Simulation summary

## H/Si(001)-(2×1) with ε∥ = −3.0%, reaction GeH4(g) + H* → GeH3* + H2(g) (exchange with a surface group; the two bonds swap partners) at a surface Si atom, in-plane supercell area 2.22 nm²
transition-state theory on r2SCAN+rVV10 results
remark: not checked against measurements; a lower path may exist
log10 of the rate of crossing the barrier in s⁻¹ (from the gas at 1 Torr, per free site, 400 °C): -14.7
log10 of the rate of crossing the barrier in s⁻¹ (from the gas at 1 Torr, per free site, 600 °C): -10.4
log10 of the rate of crossing the barrier in s⁻¹ (from the gas at 1 Torr, per free site, 800 °C): -7.7
log10 of the rate of crossing the barrier in s⁻¹ (from the gas at 1 Torr, per free site, 1000 °C): -5.8

## α-cristobalite SiO2(101) with 4.9 single silanols per nm², reaction O-H* + SiH3(NSi2H6) → O-SiH3* + disilazane (first ligand exchange), 1.63 nm² cell
transition-state theory on ωB97M-V//r2SCAN+rVV10 with a CCSD(T) cluster correction results
remark: r2SCAN+rVV10 missed its lab check on barriers
log10 of the rate of crossing the barrier in s⁻¹ (from the gas at 1 Torr, per free site, 100 °C): -5.5
log10 of the rate of crossing the barrier in s⁻¹ (from the gas at 1 Torr, per free site, 200 °C): -4.4
log10 of the rate of crossing the barrier in s⁻¹ (from the gas at 1 Torr, per free site, 300 °C): -3.7
log10 of the rate of crossing the barrier in s⁻¹ (from the gas at 1 Torr, per free site, 400 °C): -3.1
log10 of the rate constant of crossing the barrier in s⁻¹ (from the adsorbed state, 100 °C): -0.2
log10 of the rate constant of crossing the barrier in s⁻¹ (from the adsorbed state, 200 °C): 2.2